First-principles data

SrCaO2 [P4/mmm] was studied in r²SCAN, where its elastic constant C11 equals 192 GPa, its elastic constant C12 equals 64.2 GPa, its elastic constant C13 equals 53.4 GPa, its elastic constant C33 equals 204 GPa, its elastic constant C44 equals 64.7 GPa and its elastic constant C66 equals 74.3 GPa. NiPdGaF6 [C2/c] was studied in r²SCAN+U, where its elastic constant C11 equals 121 GPa, its elastic constant C12 equals 68.5 GPa, its elastic constant C13 equals 44.4 GPa, its elastic constant C22 equals 106 GPa, its elastic constant C23 equals 36.7 GPa and its elastic constant C33 equals 52.9 GPa.